Calculated properties

AgZnAlS3 (silver zinc aluminum sulfide) [Cm] | vdW-DF3-opt1 | orientationally averaged effective hole mass (harmonic average) 1.170 m_e
RbMg4Sb3 (rubidium magnesium antimonide) [R-3m] | AK13 | orientationally averaged effective hole mass (harmonic average) 0.461 m_e
BaAg2SiS3Se [Cm] | r²SCAN | orientationally averaged effective hole mass (harmonic average) 0.509 m_e
CsTlTe (cesium thallium telluride) [P3m1] | r²SCAN | orientationally averaged effective hole mass (harmonic average) 1.198 m_e
Sn6AsP5 [Cm] | rev-vdW-DF2 (remark: doubtful: the gap is so narrow that the bands may be inverted) | orientationally averaged effective hole mass (harmonic average) 0.217 m_e
KAu2PSe4 [I222] | r²SCAN | orientationally averaged effective hole mass (harmonic average) 0.576 m_e
NaLaTe2 (sodium lanthanum telluride) [R-3m] | PBEsol+D3(BJ) | orientationally averaged effective hole mass (harmonic average) 0.800 m_e | GH 19.40 GPa | Hill Young's modulus EH 49.17 GPa | elastic stiffness coefficient c11 69.41 GPa | elastic stiffness coefficient c12 20.62 GPa
ordered Sr0.5Ca0.5S [R-3m] | PBEsol | orientationally averaged effective hole mass (harmonic average) 0.486 m_e | GH 37.63 GPa | Hill Young's modulus EH 92.58 GPa | elastic stiffness coefficient c11 103.9 GPa | elastic stiffness coefficient c12 29.67 GPa